Calculated properties

Formula; Symmetry; Case; Theory; Calculated highest occupied to lowest unoccupied eigenvalue gap [eV]
Ga5AlAs2Sb4; Pmm2; Bi substituting for Sb (site 4 of 4), 1 in 8; optB86b-vdW; 0.000